Computed values

PBE0 run on O56P16WZr7 (space group #2) (remark: the magnetic order is undecided) finished: largest atom-resolved magnetic moment = 0.92 Bohr magnetons, Js = 0.02 T
r2SCAN+rVV10 run on AsHfMn (space group #62) finished: largest atom-resolved magnetic moment = 2.87 Bohr magnetons, Js = 0.00 T, magnitude of the spin polarization at the Fermi level = 0.00 %, E(lowest non-FM order) − E(FM) = -9 meV per magnetic atom
r²SCAN run on BaBiHf7O16 (space group #1) finished: largest atom-resolved magnetic moment = 0.14 Bohr magnetons, Js = 0.04 T
r²SCAN run on Fe6Ga6Hf (space group #71) finished: largest atom-resolved magnetic moment = 2.53 Bohr magnetons, Js = 0.90 T, magnitude of the spin polarization at the Fermi level = 42 %, E(lowest non-FM order) − E(FM) = 28 meV per magnetic atom